formula	system	functional	In-O distance (bond to the leaving group) [Å]
earliest intermediate in the cleavage of the In-O bond joining InF2(H2O) to OIn(OH)2(H2O) (an In2O3 cluster model) by aqueous H2O2 that keeps its O-O bond	3 further explicit waters, etchant at 1 mol/L, a path on which the metal first binds the new group; at this point: with the bond whole and a new group other than water on the metal	B3LYP-D4/C-PCM	2.166